DFT results

With PET-OMat-S (machine-learned potential), we obtain for a neutral antimony vacancy (V$_{\mathrm{Sb}}$) in tetragonal La$_{2}$Sb in I4/mmm, No. 139 (30-atom cell, Sb-rich) an energy of formation of 4.05 eV.
With DFT (r2SCAN), we obtain for a neutral selenium vacancy (V$_{\mathrm{Se}}$) in trigonal PtSeTe in P3m1, No. 156 (27-atom cell, from the pure elements) an energy of formation of 1.67 eV.
Calculations on a neutral Te vacancy (site 3 of 4) in WSTe in P3m1 (36-atom cell, from the pure elements) with DFT (r2SCAN) (remark: doubtful: it includes the strain energy of another functional's geometry) yield an energy of formation of 1.76 eV.
Calculations on a neutral tantalum antisite on the niobium site (Ta$_{\mathrm{Nb}}$) in hexagonal ordered Ta$_{0.5}$Nb$_{0.5}$C in P$\bar{6}$m2, No. 187 (32-atom cell, from the pure elements) with DFT (PBEsol) yield an energy of formation of -0.02 eV.
With DFT (r2SCAN), we obtain for a neutral O vacancy (next to 2 Ir and 1 Rh) in RhIrO4 in Cmmm (24-atom cell, from the pure elements) (remark: doubtful: it includes the strain energy of another functional's geometry) an energy of formation of 3.37 eV.
Calculations on a neutral Al vacancy (site 6 of 6) in Ta2WMoAl12 in Pmmm (32-atom cell, from the pure elements) with DFT (PBE) (remark: doubtful: it includes the strain energy of another functional's geometry) yield an energy of formation of 1.09 eV.
With PBEsol+D3(BJ), we obtain for a neutral magnesium antisite on the zinc site (Mg$_{\mathrm{Zn}}$) (site 2 of 3) in monoclinic ordered Mg$_{0.5}$Zn$_{0.5}$O in C2, No. 5 (36-atom cell, from the pure elements) (remark: doubtful: it includes the strain energy of another functional's geometry) an energy of formation of -2.36 eV.
With DFT (PBE), we obtain for a neutral native silicon interstitial (Si$_{\mathrm{i}}$) in tetragonal CoNi$_{2}$RuSi$_{8}$ in P4/mmm, No. 123 (24-atom cell, from the pure elements) an energy of formation of 2.17 eV.
With DFT (PBEsol), we obtain for a neutral arsenic vacancy (V$_{\mathrm{As}}$) in AsIn (32-atom cell, As-rich) an energy of formation of 2.61 eV.
With DFT (r2SCAN), we obtain for a neutral oxygen vacancy (V$_{\mathrm{O}}$) (site 3 of 3) in tetragonal LaO$_{6}$RbRu$_{2}$ in P4/mmm, No. 123 (30-atom cell, from the pure elements) (remark: doubtful: it includes the strain energy of another functional's geometry) an energy of formation of 4.27 eV.
Calculations on a neutral hydrogen interstitial defect (H$_{\mathrm{i}}$) in triclinic ordered Hg$_{0.4}$Zn$_{0.6}$S in P1, No. 1 (30-atom cell, from the pure elements) with WC (remark: doubtful: it includes the strain energy of another functional's geometry) yield an energy of formation of 2.12 eV.
Calculations on a neutral antimony vacancy (V$_{\mathrm{Sb}}$) in trigonal Bi$_{2}$Ga$_{2}$InSb in P3m1, No. 156 (24-atom cell, from the pure elements) with DFT (r2SCAN) yield an energy of formation of 2.42 eV.